Computed values

formula; method; remark; result
largely disordered CrZr–a-HfO₂ interface, with 4.5 O/nm² at the interface; r2SCAN; a learned potential made the glass; Φ_m of the separated electrode 3.661 eV
Mo₃Co–a-HfO₂ interface; r2SCAN; a learned potential made the glass; "Φ_m of the separated electrode 4.121 eV; unrelaxed W_sep 2.684 J m⁻²"
largely disordered Al₃Pt–a-Al₂O₃ interface; r2SCAN; a learned potential made the glass; "Φ_m of the separated electrode 4.158 eV; unrelaxed W_sep 2.216 J m⁻²"
Mo3Al on amorphous Al2O3; r2SCAN; a learned potential made the glass; "Φ_m of the separated electrode 4.060 eV; unrelaxed W_sep 1.828 J m⁻²"